Computed values

Crystal & Case & Method & Remark & Binding energy E$_b$ of the gallium 2p3/2 level with respect to the vacuum level of the surface without adsorbates (calibrated to one measured line) [eV] \\
\hline
amorphous InGaZnO4 with 6.9 OH per nm² & surface Ga atom (bonded to 5 O; 2.7 Å below the adsorbate-free surface's top heavy atom) beside intact adsorbed AlCl3, coverage 0.86 per nm² & r²SCAN ΔSCF on r²SCAN+rVV10 geometries & its lab check passed, but had no case like this; one small patch, and a learned potential made the glass; the surface is metastable, as it has a lower form; its calibration, in a metal, may not carry over; a bond of the surface opens & 1122.28 \\